Compound	Space group	Case	Method	Remark	Result
Pd5AuAg2	Pbam	-	HSE06	-	density of states within about 0.4 eV of the Fermi level 0.587 states/eV per atom
cubic TiNiCuZn	F-43m, No. 216	Zr-for-Ti substitution, 1 of 8 replaced	vdW-DF-cx	-	density of states within about 0.4 eV of the Fermi level 0.694 states/eV per atom
CsCl-type RhIn	Pm-3m	Ni substituting for Rh, 6.25% Ni	r²SCAN	-	density of states within about 0.4 eV of the Fermi level 0.499 states/eV per atom
trigonal HgBiAs	P3m1, No. 156	neutral Hg vacancy, 27 atoms per supercell	r²SCAN	-	density of states within about 0.4 eV of the Fermi level 0.218 states/eV per atom
monoclinic Hf$_{3}$ZrSeTe$_{7}$	Cm, No. 8	-	OFR2	-	density of states within about 0.4 eV of the Fermi level 0.239 states/eV per atom
C38-type manganese aluminum germanide	-	Co-for-Al substitution, 25% Co doping	r²SCAN+rVV10	-	density of states within about 0.4 eV of the Fermi level 0.413 states/eV per atom; spin polarisation near the Fermi level 4.61 %; net spin moment of the cell 10.87 μB; largest spin moment on one atom 2.530 μB
tetragonal Zr$_{2}$PdAu$_{3}$	P4mm, No. 99	Cd-for-Pd substitution, 1 of 4 replaced	r²SCAN+rVV10	-	density of states within about 0.4 eV of the Fermi level 0.451 states/eV per atom
hexagonal YNi$_{3}$Si$_{2}$	P6/mmm, No. 191	-	r²SCAN-L	-	density of states within about 0.4 eV of the Fermi level 0.656 states/eV per atom
rhombohedral Nb$_{3}$Mo$_{4}$	R-3, No. 148	-	HSE06	-	density of states within about 0.4 eV of the Fermi level 0.497 states/eV per atom
tetragonal Co$_{3}$Ni$_{4}$	I4/mmm, No. 139	-	r²SCAN+rVV10	-	density of states within about 0.4 eV of the Fermi level 0.939 states/eV per atom; spin polarisation near the Fermi level -71.91 %; largest spin moment on one atom 1.981 μB
ZrNi2Si2	I4/mmm	Zn substituting for Ni, 1 in 10	r²SCAN+rVV10	-	density of states within about 0.4 eV of the Fermi level 0.479 states/eV per atom
orthorhombic V$_{3}$Pd$_{5}$	Cmmm, No. 65	neutral Pd-on-vanadium antisite (next to 8 Pd and 4 V), 32 atoms per supercell	r²SCAN	doubtful: the cells may be in different spin or electronic states, so their differences needn't come from the stated change	density of states within about 0.4 eV of the Fermi level 0.920 states/eV per atom; net spin moment of the cell 19.2 μB
tetragonal Zr$_{2}$AuZn	P4/mmm, No. 123	neutral Au-on-Zn antisite, 32 atoms per supercell	r²SCAN+SOC	-	density of states within about 0.4 eV of the Fermi level 0.939 states/eV per atom
monoclinic La$_{5}$Pd$_{5}$Zn$_{2}$	C2/m, No. 12	neutral Zn vacancy, 36 atoms per supercell	HSE06	-	density of states within about 0.4 eV of the Fermi level 0.545 states/eV per atom
AuSnSb	P3m1	neutral Sn-on-Au antisite, 27-atom cell	r²SCAN+D3(BJ)	-	density of states within about 0.4 eV of the Fermi level 0.486 states/eV per atom
cubic Nb$_{3}$Zn	Pm-3n, No. 223	Hg-for-Zn substitution, 1 of 8 replaced	SOGGA	-	density of states within about 0.4 eV of the Fermi level 1.210 states/eV per atom
tetragonal SrScPt$_{2}$In	I-4m2, No. 119	-	MVS	-	density of states within about 0.4 eV of the Fermi level 0.607 states/eV per atom
trigonal PtPd$_{2}$Ag$_{3}$	P-3m1, No. 164	neutral Pt-on-Ag antisite, 36 atoms per supercell	r²SCAN-L	-	density of states within about 0.4 eV of the Fermi level 0.713 states/eV per atom
tetragonal NiAu$_{2}$Zn$_{3}$	P4/mmm, No. 123	-	r²SCAN	-	density of states within about 0.4 eV of the Fermi level 0.336 states/eV per atom
Ba4AgGe	C2/c	neutral Ge-on-Ag antisite, 24-atom cell	PBEsol	doubtful: the average over energy may be far from the value at the Fermi level itself, and can even change the other way	density of states within about 0.4 eV of the Fermi level 0.905 states/eV per atom
monoclinic La$_{2}$Rh$_{2}$In$_{3}$	C2/m, No. 12	Ga-for-In substitution (next to 2 In, 6 La and 4 Rh), 16.7% Ga doping	HSE06	-	density of states within about 0.4 eV of the Fermi level 0.511 states/eV per atom
trigonal Ti$_{3}$Ta$_{4}$SiC$_{4}$	P3m1, No. 156	-	r²SCAN+SOC	-	density of states within about 0.4 eV of the Fermi level 0.454 states/eV per atom
enargite-type Cu$_{3}$SbS$_{4}$	-	Br-for-S substitution (site 2 of 3), 1 of 16 replaced	r²SCAN	-	density of states within about 0.4 eV of the Fermi level 0.340 states/eV per atom
rhombohedral Sc$_{4}$Hf$_{3}$ZrN$_{8}$	R-3m, No. 166	P-for-N substitution (next to 2 Hf, 3 Sc and 1 Zr), 1 of 16 replaced	PBEsol	-	density of states within about 0.4 eV of the Fermi level 0.233 states/eV per atom